* BaCu4Se3 (Cmcm), element: Cu: GGA-PBEsol PBEsol frequency of the softest mode among q = 0 optical phonons and cell-doubling phonons -8 cm-1